* Cs2MoS4 (cesium molybdenum sulfide) (space group Pnma), (100) facet, CsS-terminated, with CsS2 beneath, from the bulk band edges: r2SCAN+rVV10 ionization potential 5.30 eV
* rock-salt RbH, interstitial lithium: r2SCAN+rVV10 with HSE06 band edges transition level above valence band (+1/0) 3.77 eV, transition level below conduction band (+1/0) 0.13 eV
* CaZnO2 (space group Pna21), O vacancy, site 4a at 0.1 0.14 0.45: r2SCAN with HSE06 band edges (remark: further charges may be stable) emission width at 300 K (hole capture at charge +1) 0.58 eV
* Rb5LiO2Te (space group P4/mmm), Rb on Li's site: r2SCAN+rVV10 with HSE06 band edges emission width at 300 K (electron capture at charge +1) 0.39 eV